Computed values

SnSi3 in I-42d; PET-OMAD-S (machine-learned potential); heat of formation: 0.25 eV atom⁻¹